First-principles data

At the rev-vdW-DF2 level, the band of the in-plane vibration of H bonded to three Mo (mixed with the up-and-down vibration of H bonded to three Mo; the 3rd highest in wavenumber of 3 such; 2 modes per cell) at the reacting site after the step SiH3* → SiH2* + H* (earlier: SiH4 dissociates at its bond to H) on Mo(110) with no preadsorbed species (1.1 nm² cell) (remark: not checked against measurements; the product may have lower forms) shows an IR intensity per cell with the field normal to the surface of 0.2 km/mol.